Formula  Case  Method  Remark  Quadrupole coupling C_Q of ¹⁷O [MHz]
amorphous In-Ga-Zn oxide (In:Ga:Zn = 4:2:3)  O atom (bonded to 3 In; 3.43 Å from the defect) at interstitial H (charge +1; as a hydroxyl; nearest metals Zn at 2.4 Å, In at 2.4 Å, In at 2.7 Å, In at 2.8 Å and In at 3.0 Å)  HSE06 on r2SCAN geometries  such values missed their lab check; a learned potential made the glass  5.06